Compound & Space group & System & Method & Remark & Result \\
\hline
cadmium beryllium selenide Cd$_3$BeSe$_4$ & No. 215 & interstitial H atom ($\mathrm{H_{i}}$) & DD-RSH-CAM & - & (-/+) CTL above the VBM 1.97 eV; (-/+) CTL below the CBM 0.63 eV \\
Y$_2$BaSi$_2$O$_7$F$_2$(010) & No. 2 & F-terminated, with O beneath, from the bulk band edges & HSE06 hybrid DFT & - & VBM depth below vacuum 7.35 eV \\
C$_6$H$_6$CdN$_{10}$O$_2$S(010) & No. 2 & H-terminated, with a half layer of H and O beneath, from the bulk band edges & r²SCAN+rVV10 & - & electron affinity (EA) 2.27 eV \\
L12 Pt$_3$Fe & No. 221 & dilute La impurity & r2SCAN meta-GGA & it replaces Fe & solution energy E$_{sol}$ at solute saturation 2.52 eV; volume change ΔV 17.0 Å³ per solute atom \\
monoclinic ScSr$_2$SbO$_6$ & - & interstitial H atom ($\mathrm{H_{i}}$), in the growth regime where the defect forms most readily & r²SCAN with HSE06 band edges & - & E$_{form}$ at the VBM (q = +1) -1.53 eV; E$_{form}$ at the VBM (q = 0) 3.34 eV; E$_{form}$ at the VBM (q = -1) 7.02 eV \\
monoclinic HfO$_2$ & No. 14 & N-Sn pair ($\mathrm{N_{i}}$–$\mathrm{Sn_{Hf}}$) & PBE0 & N_i(-3) can rearrange into a lower defect; the host may rearrange around N_i(-3); N_i can rearrange into a lower defect & E$_{bind}$ (> 0 is attractive) for $\mathrm{Sn_{Hf}}^{×}$ + $\mathrm{N_{i}}$′′′ -> ($\mathrm{Sn_{Hf}}$–$\mathrm{N_{i}}$)′′′ 0.17 eV \\
fluorite CaF$_2$(110) & - & CaF$_2$-terminated, with CaF$_2$ beneath, from the bulk band edges & r2SCAN meta-GGA & - & electron affinity (EA) -0.41 eV \\
ferroelectric orthorhombic ZrO$_2$ & - & H substitutional on O ($\mathrm{H_{O}}$), Wyckoff site 4a, x = 0.13, y = 0.43, z = 0.36 & r²SCAN with HSE06 band edges & further charges may be stable & emission FWHM at 300 K for hole capture in charge state 0 0.58 eV \\
lanthanum aluminum oxide LaAlO$_3$ & No. 63 & Sm substitutional on La ($\mathrm{Sm_{La}}$), 8e site (0.33, 0, 0) & r²SCAN with HSE06 band edges & - & zero-phonon line (ZPL) for electron capture at q = +1 5.19 eV; Franck–Condon shift for electron capture at charge +1 1.35 eV; avg. phonon energy (e⁻ capture at q = +1) 52 meV; lower limit on the Huang–Rhys factor for electron capture by a center of charge +1 25.9; classical barrier for nonradiative electron capture in the +1 charge state 2.72 eV; peak photon energy emitted if electron capture by the +1 charge state is radiative 3.84 eV \\
Ba-Pd-Ga compound Ba$_2$PdGa$_{10}$ & No. 139 & (001) surface plane, Ba-terminated, with Ga beneath & r2SCAN meta-GGA & - & WF 2.07 eV \\
Ta$_3$O$_6$N & No. 8 & N vacancy ($\mathrm{V_{N}}$), Wyckoff position 2a at (0.94, 0, 0.79), chemical potentials most favourable to the defect & r²SCAN with HSE06 band edges & further charges may be stable; By its imaginary polar vibration the perfect crystal would distort at 0 K, and these numbers are for the undistorted form & energy of defect formation with the Fermi level at the gap centre -1.04 eV \\
double perovskite WNiCa$_2$O$_6$(010) & - & O-terminated, with O beneath & r²SCAN+U & - & surface energy per unit area 1.19 J m-2 \\